Simulation summary

SeO (Fmm2) | r2SCAN+rVV10 | enthalpy of formation -0.24 eV atom⁻¹
AlVSeS₃ (P2₁/m) | r2SCAN+rVV10 | enthalpy of formation -0.86 eV atom⁻¹